## a single P adatom on Al(111)
transition-state theory on RPBE with r2SCAN+rVV10's prefactor results
remark: the same calculation in r2SCAN+rVV10 missed its lab check on barriers
site-to-site jump frequency per path along the easiest direction at 25 °C: 3e+06 s⁻¹
site-to-site jump frequency per path along the easiest direction at 100 °C: 5.4e+07 s⁻¹
site-to-site jump frequency per path along the easiest direction at 250 °C: 1.5e+09 s⁻¹
site-to-site jump frequency per path along the easiest direction at 400 °C: 9.6e+09 s⁻¹

## isolated Pb atom on Cl–Si(111) with one Cl bonded to every outermost Si atom
transition-state theory on PBEsol with r2SCAN+rVV10's prefactor results
remark: the same calculation in r2SCAN+rVV10 missed its lab check on barriers
site-to-site jump frequency per path along the easiest direction at 25 °C: 1.1e+08 s⁻¹
site-to-site jump frequency per path along the easiest direction at 100 °C: 8e+08 s⁻¹
site-to-site jump frequency per path along the easiest direction at 250 °C: 8.1e+09 s⁻¹
site-to-site jump frequency per path along the easiest direction at 400 °C: 2.9e+10 s⁻¹

## single Pt adatom on monolayer WS2
transition-state theory on r2SCAN+rVV10 results
remark: this method missed its lab check on barriers
site-to-site jump frequency per path along the easiest direction at 25 °C: 1800 s⁻¹
site-to-site jump frequency per path along the easiest direction at 100 °C: 150000 s⁻¹
site-to-site jump frequency per path along the easiest direction at 250 °C: 2.2e+07 s⁻¹
site-to-site jump frequency per path along the easiest direction at 400 °C: 3.6e+08 s⁻¹

## single Ta adatom on 1.5% biaxially tensile-strained Cu(111)
transition-state theory on RPBE results
remark: not checked against measurements; the prefactor is assumed, and may be tenfold off; only a scale, as the barrier is under 3 kT
site-to-site jump frequency per path along the easiest direction at 25 °C: 1.1e+12 s⁻¹
site-to-site jump frequency per path along the easiest direction at 100 °C: 2e+12 s⁻¹
site-to-site jump frequency per path along the easiest direction at 250 °C: 4.1e+12 s⁻¹
site-to-site jump frequency per path along the easiest direction at 400 °C: 6.6e+12 s⁻¹

## adsorbed Co monomer on N-modified Pt(111) (¼ ML N)
transition-state theory on RPBE results
remark: not checked against measurements; the added element's arrangement is assumed; the prefactor is assumed, and may be tenfold off
site-to-site jump frequency per path along the easiest direction at 25 °C: 150000 s⁻¹
site-to-site jump frequency per path along the easiest direction at 100 °C: 6.5e+06 s⁻¹
site-to-site jump frequency per path along the easiest direction at 250 °C: 5e+08 s⁻¹
site-to-site jump frequency per path along the easiest direction at 400 °C: 6e+09 s⁻¹

## single tin atom on the (0001) face of hafnium
transition-state theory on r2SCAN+rVV10 with PBEsol's prefactor results
remark: this method missed its lab check on barriers; the slab's magnetism may be an artefact
site-to-site jump frequency per path along the easiest direction at 25 °C: 1e+09 s⁻¹
site-to-site jump frequency per path along the easiest direction at 100 °C: 4.6e+09 s⁻¹
site-to-site jump frequency per path along the easiest direction at 250 °C: 2.5e+10 s⁻¹
site-to-site jump frequency per path along the easiest direction at 400 °C: 6.4e+10 s⁻¹

## single Co adatom on the Ru(0001) surface alloy with 25 at.% Ir in the outermost layer
transition-state theory on RPBE with r2SCAN+rVV10's prefactor results
remark: not checked against measurements; the added element's arrangement is assumed
site-to-site jump frequency per path along the easiest direction at 25 °C: 3.5e+08 s⁻¹
site-to-site jump frequency per path along the easiest direction at 100 °C: 2.1e+09 s⁻¹
site-to-site jump frequency per path along the easiest direction at 250 °C: 1.6e+10 s⁻¹
site-to-site jump frequency per path along the easiest direction at 400 °C: 5.1e+10 s⁻¹

## single zinc atom on the (111) face of palladium
transition-state theory on RPBE with PBEsol's prefactor results
remark: the same calculation in r2SCAN+rVV10 missed its lab check on barriers; the slab's magnetism may be an artefact
site-to-site jump frequency per path along the easiest direction at 25 °C: 3.4e+10 s⁻¹
site-to-site jump frequency per path along the easiest direction at 100 °C: 8e+10 s⁻¹

## single W adatom on the Mo(110) surface alloy with 25 at.% Ir in the outermost layer
transition-state theory on RPBE with r2SCAN+rVV10's prefactor results
remark: not checked against measurements; the added element's arrangement is assumed
site-to-site jump frequency per path along the easiest direction at 25 °C: 1.1e-09 s⁻¹
site-to-site jump frequency per path along the easiest direction at 100 °C: 2.1e-05 s⁻¹
site-to-site jump frequency per path along the easiest direction at 250 °C: 1.7 s⁻¹
site-to-site jump frequency per path along the easiest direction at 400 °C: 870 s⁻¹

## single Mo atom adsorbed on a pseudomorphic Ti bilayer on Ta(110)
transition-state theory on PBEsol results
remark: not checked against measurements; the program warned about an electronic state; the added element's arrangement is assumed
site-to-site jump frequency per path along the easiest direction at 25 °C: 26000 s⁻¹
site-to-site jump frequency per path along the easiest direction at 100 °C: 1.2e+06 s⁻¹
site-to-site jump frequency per path along the easiest direction at 250 °C: 8.8e+07 s⁻¹
site-to-site jump frequency per path along the easiest direction at 400 °C: 9.7e+08 s⁻¹

## single iron atom on the (100) face of silver
transition-state theory on RPBE with r2SCAN+rVV10's prefactor results
remark: the same calculation in r2SCAN+rVV10 missed its lab check on barriers
site-to-site jump frequency per path along the easiest direction at 25 °C: 670 s⁻¹
site-to-site jump frequency per path along the easiest direction at 100 °C: 62000 s⁻¹
site-to-site jump frequency per path along the easiest direction at 250 °C: 1.1e+07 s⁻¹
site-to-site jump frequency per path along the easiest direction at 400 °C: 1.9e+08 s⁻¹

## a single Cr adatom on bare NiSi(010), in the setting Pnma, whose b is the shortest axis
transition-state theory on RPBE with r2SCAN+rVV10's prefactor results
remark: the same calculation in r2SCAN+rVV10 missed its lab check on barriers; the adatom is metastable, as it's lower once it enters or rearranges the surface; the thin slab distorts; the surface is metastable, as it has a lower form
site-to-site jump frequency per path along the easiest direction at 25 °C: 0.035 s⁻¹
site-to-site jump frequency per path along the easiest direction at 100 °C: 25 s⁻¹
site-to-site jump frequency per path along the easiest direction at 250 °C: 45000 s⁻¹
site-to-site jump frequency per path along the easiest direction at 400 °C: 2.9e+06 s⁻¹

## a single Zr adatom on Rh(111)
transition-state theory on RPBE with PBEsol's prefactor results
remark: the same calculation in r2SCAN+rVV10 missed its lab check on barriers
site-to-site jump frequency per path along the easiest direction at 25 °C: 5.5e+07 s⁻¹
site-to-site jump frequency per path along the easiest direction at 100 °C: 4.7e+08 s⁻¹
site-to-site jump frequency per path along the easiest direction at 250 °C: 5.3e+09 s⁻¹
site-to-site jump frequency per path along the easiest direction at 400 °C: 2e+10 s⁻¹

## single Mn adatom on 3% biaxially tensile-strained W(110)
transition-state theory on RPBE with r2SCAN+rVV10's prefactor results
remark: not checked against measurements; functionals disagree on its spin
site-to-site jump frequency per path along the easiest direction at 25 °C: 4.9e+06 s⁻¹
site-to-site jump frequency per path along the easiest direction at 100 °C: 6.8e+07 s⁻¹
site-to-site jump frequency per path along the easiest direction at 250 °C: 1.4e+09 s⁻¹
site-to-site jump frequency per path along the easiest direction at 400 °C: 7.2e+09 s⁻¹

## a single Ti adatom on Mg(0001)
transition-state theory on r2SCAN+rVV10 results
remark: this method missed its lab check on barriers; only a scale, as the barrier is under 3 kT
site-to-site jump frequency per path along the easiest direction at 25 °C: 2.3e+11 s⁻¹
site-to-site jump frequency per path along the easiest direction at 100 °C: 3.6e+11 s⁻¹
site-to-site jump frequency per path along the easiest direction at 250 °C: 5.9e+11 s⁻¹
site-to-site jump frequency per path along the easiest direction at 400 °C: 7.8e+11 s⁻¹

## single oxygen atom on the (100) face of niobium
transition-state theory on RPBE with r2SCAN+rVV10's prefactor results
remark: the same calculation in r2SCAN+rVV10 missed its lab check on barriers
site-to-site jump frequency per path along the easiest direction at 25 °C: 5.1e+06 s⁻¹
site-to-site jump frequency per path along the easiest direction at 100 °C: 8.4e+07 s⁻¹
site-to-site jump frequency per path along the easiest direction at 250 °C: 2e+09 s⁻¹
site-to-site jump frequency per path along the easiest direction at 400 °C: 1.2e+10 s⁻¹

## a single Mg adatom on monolayer WSe2
transition-state theory on rev-vdW-DF2 with r2SCAN+rVV10's prefactor results
remark: the same calculation in r2SCAN+rVV10 missed its lab check on barriers; only a scale, as the barrier is under 3 kT
site-to-site jump frequency per path along the easiest direction at 25 °C: 1.4e+12 s⁻¹
site-to-site jump frequency per path along the easiest direction at 100 °C: 1.7e+12 s⁻¹
site-to-site jump frequency per path along the easiest direction at 250 °C: 2.1e+12 s⁻¹
site-to-site jump frequency per path along the easiest direction at 400 °C: 2.4e+12 s⁻¹

## single antimony atom on the (100) face of iridium
transition-state theory on PBEsol with r2SCAN+rVV10's prefactor results
remark: the same calculation in r2SCAN+rVV10 missed its lab check on barriers
site-to-site jump frequency per path along the easiest direction at 25 °C: 6.6e-07 s⁻¹
site-to-site jump frequency per path along the easiest direction at 100 °C: 0.0036 s⁻¹
site-to-site jump frequency per path along the easiest direction at 250 °C: 65 s⁻¹
site-to-site jump frequency per path along the easiest direction at 400 °C: 15000 s⁻¹

## graphene-supported single Na adatom
transition-state theory on PBEsol with r2SCAN+rVV10's prefactor results
remark: the same calculation in r2SCAN+rVV10 missed its lab check on barriers; only a scale, as the barrier is under 3 kT
site-to-site jump frequency per path along the easiest direction at 250 °C: 8.2e+11 s⁻¹
site-to-site jump frequency per path along the easiest direction at 400 °C: 1.4e+12 s⁻¹

## single platinum atom on the (100) face of nickel
transition-state theory on r2SCAN+rVV10 with RPBE's prefactor results
remark: this method missed its lab check on barriers
site-to-site jump frequency per path along the easiest direction at 25 °C: 1.8e-06 s⁻¹
site-to-site jump frequency per path along the easiest direction at 100 °C: 0.0078 s⁻¹
site-to-site jump frequency per path along the easiest direction at 250 °C: 110 s⁻¹
site-to-site jump frequency per path along the easiest direction at 400 °C: 22000 s⁻¹

## single Au adatom on clean InP(110)
transition-state theory on r2SCAN+rVV10 results
remark: this method missed its lab check on barriers
site-to-site jump frequency per path along the easiest direction at 25 °C: 6.8e+08 s⁻¹
site-to-site jump frequency per path along the easiest direction at 100 °C: 3.1e+09 s⁻¹
site-to-site jump frequency per path along the easiest direction at 250 °C: 1.7e+10 s⁻¹
site-to-site jump frequency per path along the easiest direction at 400 °C: 4.5e+10 s⁻¹

## single Ru adatom on bare rutile TiO2(110)
transition-state theory on rev-vdW-DF2 with r2SCAN+rVV10's prefactor results
remark: the same calculation in r2SCAN+rVV10 missed its lab check on barriers; the adatom is metastable, as it's lower once it enters or rearranges the surface; assumes that the spin changes freely along the path; depends on the slab's thickness
site-to-site jump frequency per path along the easiest direction at 25 °C: 8.1e+07 s⁻¹
site-to-site jump frequency per path along the easiest direction at 100 °C: 7.6e+08 s⁻¹
site-to-site jump frequency per path along the easiest direction at 250 °C: 9.7e+09 s⁻¹
site-to-site jump frequency per path along the easiest direction at 400 °C: 4e+10 s⁻¹

## single Au adatom on 1.5% biaxially tensile-strained Ti(0001)
transition-state theory on RPBE with PBEsol's prefactor results
remark: not checked against measurements
site-to-site jump frequency per path along the easiest direction at 25 °C: 2.4e+10 s⁻¹
site-to-site jump frequency per path along the easiest direction at 100 °C: 5.6e+10 s⁻¹

## single H adatom on clean TaC(100)
transition-state theory on r2SCAN+rVV10 results
remark: this method missed its lab check on barriers
site-to-site jump frequency per path along the easiest direction at 25 °C: 3.5 s⁻¹
site-to-site jump frequency per path along the easiest direction at 100 °C: 1100 s⁻¹
site-to-site jump frequency per path along the easiest direction at 250 °C: 850000 s⁻¹
site-to-site jump frequency per path along the easiest direction at 400 °C: 3.4e+07 s⁻¹

## single aluminum atom on the (100) face of gold
transition-state theory on PBEsol with r2SCAN+rVV10's prefactor results
remark: the same calculation in r2SCAN+rVV10 missed its lab check on barriers
site-to-site jump frequency per path along the easiest direction at 25 °C: 0.0031 s⁻¹
site-to-site jump frequency per path along the easiest direction at 100 °C: 3.7 s⁻¹
site-to-site jump frequency per path along the easiest direction at 250 °C: 12000 s⁻¹
site-to-site jump frequency per path along the easiest direction at 400 °C: 1.1e+06 s⁻¹

## isolated Pb adatom on an h-BN monolayer
transition-state theory on HSE06//r2SCAN+rVV10 with r2SCAN+rVV10's prefactor results
remark: the same calculation in r2SCAN+rVV10 missed its lab check on barriers; only a scale, as the barrier is under 3 kT
site-to-site jump frequency per path along the easiest direction at 250 °C: 8.6e+10 s⁻¹
site-to-site jump frequency per path along the easiest direction at 400 °C: 1.7e+11 s⁻¹

## adsorbed In monomer on ML 1T-HfS2
transition-state theory on r2SCAN+rVV10 results
remark: this method missed its lab check on barriers; may depend on the cell and k-mesh
site-to-site jump frequency per path along the easiest direction at 25 °C: 1.8e+10 s⁻¹
site-to-site jump frequency per path along the easiest direction at 100 °C: 4.1e+10 s⁻¹

## single N adatom on clean TiC(100)
transition-state theory on r2SCAN+rVV10 results
remark: this method missed its lab check on barriers
site-to-site jump frequency per path along the easiest direction at 25 °C: 0.75 s⁻¹
site-to-site jump frequency per path along the easiest direction at 100 °C: 280 s⁻¹
site-to-site jump frequency per path along the easiest direction at 250 °C: 250000 s⁻¹
site-to-site jump frequency per path along the easiest direction at 400 °C: 1.1e+07 s⁻¹

## a single Na adatom on bare tetragonal W2N(001), of the β-Mo2N type
transition-state theory on RPBE with rev-vdW-DF2's prefactor results
remark: the same calculation in r2SCAN+rVV10 missed its lab check on barriers; the surface is metastable, as it has a lower form
site-to-site jump frequency per path along the easiest direction at 25 °C: 1.2e+10 s⁻¹
site-to-site jump frequency per path along the easiest direction at 100 °C: 3.5e+10 s⁻¹

## single Zn adatom on clean α-Al2O3(0001)
transition-state theory on HSE06//r2SCAN+rVV10 with r2SCAN+rVV10's prefactor results
remark: the same calculation in r2SCAN+rVV10 missed its lab check on barriers; only a scale, as the barrier is under 3 kT
site-to-site jump frequency per path along the easiest direction at 100 °C: 2.1e+11 s⁻¹
site-to-site jump frequency per path along the easiest direction at 250 °C: 4.5e+11 s⁻¹
site-to-site jump frequency per path along the easiest direction at 400 °C: 7e+11 s⁻¹